- Rb3AgO2 (R-3c): DFT-PBE me* 0.66 m₀
- trigonal Se, uniaxial [0001] strain of -2%: PBE+D3(BJ) me* 0.12 m₀
- S₂SnSr (P2₁/c): DFT-r2SCAN me* 0.37 m₀
- Ag₆CrO₈Si (R3), keeping the Ag₆SiMoO₈ lattice: DFT-PBE (remark: doubtful) me* 0.75 m₀